## MgHf₂TiN₄ (space group P3₁21)
r2SCAN results
calculated Eg: 0.00 eV

## RbKNa2Bi2Si2O7(CO3)2 (space group P1)
HSE06 results
calculated Eg: 5.13 eV